First-principles data

[LAK] Al1 As1 In2 P2 (P3m1, no. 156): formation energy = -0.50 eV/atom
[PBEsol] InAl3O6 (R-3): formation energy = -2.61 eV/atom
[PBE] Ge2 Ni5 Pt3 Si2 (P3m1, no. 156) (remark: doubtful: it includes the strain energy of another functional's geometry): formation energy = -0.37 eV/atom
[LDA] ordered W0.75Mo0.25S0.5Se1.5 (Pm, no. 6) (remark: doubtful: it includes the strain energy of another functional's geometry): formation energy = -0.73 eV/atom
[PBEsol] Pb1 Si1 (P6_3mc, no. 186) (remark: doubtful: it includes the strain energy of another functional's geometry): formation energy = 0.46 eV/atom
[r2SCAN] Cr1 Fe1 Ni1 Zn1 (P4mm, no. 99) (remark: doubtful: it includes the strain energy of another functional's geometry): formation energy = 0.14 eV/atom
[RPBE] Ga1 In1 O3 (Cm, no. 8) (remark: doubtful: it includes the strain energy of another functional's geometry): formation energy = -1.40 eV/atom
[r²SCAN+rVV10] Cd2 O3 Zn1 (Imm2, no. 44): formation energy = -1.33 eV/atom
[SevenNet-l3i5 (machine-learned potential)] ordered Sr0.5Ca0.5Hf0.5Zr0.5O3 (F-43m, no. 216): formation energy = -3.22 eV/atom
[PBE] Ba4 Na1 O1 Sb3 (I4/mcm, no. 140): formation energy = -1.33 eV/atom
[SevenNet-l3i5 (machine-learned potential)] ordered Mg0.5Zn0.5O (Fd-3m, no. 227): formation energy = -2.00 eV/atom
[WC] Bi3 O6 Sc1 (R3, no. 146) (remark: doubtful: it includes the strain energy of another functional's geometry): formation energy = -1.78 eV/atom
[PET-MAD-S 1.6+D3(BJ) (machine-learned potential)] HfPtSi (F-43m): formation energy = -1.08 eV/atom
[vdW-DF-cx] ordered CuIn0.5Al0.5O2 (C2/m, no. 12) (remark: doubtful: it includes the strain energy of another functional's geometry): formation energy = -1.63 eV/atom
[PET-OMat-S (machine-learned potential)] ordered PdNiSi0.5Ge1.5 (Pm, no. 6): formation energy = -0.35 eV/atom
[PBEsol] Al2 O6 Pb1 Zr1 (I-42m, no. 121): formation energy = -2.68 eV/atom
[PBE] PbFe2HfO6 (R3): formation energy = -1.84 eV/atom
[PBE] PbFeCO2 (P4/mmm): formation energy = 0.01 eV/atom
[PBEsol] MgHgS2 (P-4m2): formation energy = -0.79 eV/atom
[LAK] ordered Hf0.25Ti0.75Si (Pmn2_1, no. 31), Pmn21 configuration, 20% heteroatomic pairs (remark: doubtful: it includes the strain energy of another functional's geometry): formation energy = -0.72 eV/atom
[PBE] Ca1 Cd3 Ni2 (Cmcm, no. 63): formation energy = -0.12 eV/atom
[PBEsol] Ta2MoN3 (P3): formation energy = -1.07 eV/atom
[PBEsol] ordered Sn0.4Ge0.6Se0.2Te0.8 (Cm, no. 8): formation energy = -0.18 eV/atom
[SCAN] ZrW2N3 (P-3m1) (remark: doubtful: it includes the strain energy of another functional's geometry): formation energy = -0.46 eV/atom